amorphous phase of In-Ga-Zn-O with 1:2:1 cation stoichiometry, In atom (bonded to 6 O at 2.07 to 2.47 Å), defect-free, melt-quenched sample 3 | LAK on r2SCAN geometries (remark: such values missed their lab check, which had only other elements; a learned potential made the glass; the sign means little, as η is near 1) | quadrupole coupling C_Q of ¹¹⁵In 229 MHz
gaseous LaMe2⁺, singlet, cation of: dimethyllanthanum | ωB97X-D3(BJ) | Hirshfeld charge on the La atom 1.39 e | Hirshfeld charge on each methyl ligand -0.19 e
one adsorbed C atom on an Ir(111) substrate | transition-state theory on r2SCAN+rVV10 (remark: this method missed its lab check on barriers) | rate per path of hopping in the easiest direction (25 °C) 2.8 s⁻¹ | rate per path of hopping in the easiest direction (100 °C) 950 s⁻¹ | rate per path of hopping in the easiest direction (250 °C) 750000 s⁻¹ | rate per path of hopping in the easiest direction (400 °C) 3e+07 s⁻¹
clean (001)-oriented C54 TiSi2 surface, surface Si atom (bonded to Si and 4 Ti, and to Si of the adsorbate; 0.2 Å above the adsorbate-free surface's top heavy atom) beside intact adsorbed SiH2(NEt2)2, surface concentration Γ = 0.64 nm⁻² | r2SCAN+rVV10 (remark: the thin slab distorts; the surface is metastable, as it has a lower form; partly dissociated, with a bond stretched by over 18%) | bond length Si-Si 2.55 Å | shortest bond length Si-Ti 2.67 Å | longest bond length Si-Ti 2.87 Å | bond length Si-Si (to the adsorbate) 2.40 Å
a-InGaZnO4 (cooling rate 3 K/ps), Zn atom (bonded to 4 O; 3.35 Å from the defect) at an O vacancy holding one H (charge -1; as H on metal; the missing O was bonded to 3 Ga; nearest metals Ga at 1.9 Å, Ga at 2.4 Å, Ga at 2.5 Å, Ga at 2.7 Å and Zn at 3.4 Å) | HSE06 on r2SCAN geometries (remark: such values missed their lab check; a learned potential made the glass; it may ionize in a larger cell; metals trap two of the electrons, and in HSE06 such forms are almost never as stable as charge +1) | quadrupole coupling C_Q of ⁶⁷Zn 15.8 MHz
non-crystalline SiO2 with 4.1 surface OH groups per square nanometer, reaction OH* + MeSO3H → O3SMe* + H2O (MeSO3H = methanesulfonic acid), in-plane cell area 1.45 nm² | HSE06-D3(BJ)//r2SCAN+rVV10 (remark: r2SCAN+rVV10 missed its lab check on barriers; one patch of a glass that a learned potential made; the slab has a lower form) | activation barrier (from the adsorbed state) 0.75 eV | transition-state energy (relative to the separated reactants) -0.57 eV
post-perovskite NaIrO3, r2SCAN-relaxed structure, a < c < b | HSE06 | ballistic conductance per area (across the (111) plane) 0.644 ×10¹⁵ S/m²
clean W(110) surface, reaction Hf(NEtMe)4 → Hf(NEtMe)3* + NEtMe* (Hf(NEtMe)4 = tetrakis(ethylmethylamido)hafnium), in-plane cell area 1.13 nm² | optB88-vdW//r2SCAN+rVV10 (remark: not checked against measurements) | reaction energy (from the separated reactants to the adsorbed products, with the surface annealed) -3.33 eV
polar orthorhombic (Pca21) HfO2 with Dy on 6.25% of the cation sites and compensating vacancies on 1.56% of the O sites, stress-free, one quasi-random Hf30Dy2O63 cell, lowest unconstrained path found for polarization reversal in 32 formula units | HSE06 on r2SCAN+rVV10 geometries (remark: not checked against measurements) | switching barrier 61.0 meV per formula unit
gaseous Al(thd)3, thd: 2,2,6,6-tetramethyl-3,5-heptanedionato | PBE0-D3(BJ) | shortest Al-O distance (centre to ligand) 1.872 Å | longest Al-O distance (centre to ligand) 1.878 Å | intrinsic atomic orbital charge on the central Al 1.29 e | Bader charge on the central Al 2.60 e
niobium at the coincidence-lattice interface of molybdenum (110) with the tantalum-terminated (0001) face of WC-type TaN, solute at the most open of the Mo sites, 1.05 nm² of interface per solute, matching 15:14 surface unit cells, rotated 0.4°, TaN at 1.4% and -0.7% strain | r²SCAN (remark: not checked against measurements; an idealized interface, with no sites tried inside the TaN) | segregation energy from a substitutional site in bulk Mo (negative if bound) 0.12 eV
GaF3(s) (R-3c), etch reaction GaF3(s) + NH3(g) → GaF3(NH3)(g) | rev-vdW-DF2//r2SCAN+rVV10 (remark: only r2SCAN+rVV10 has a lab check's verdict) | overall reaction energy per atom removed 0.67 eV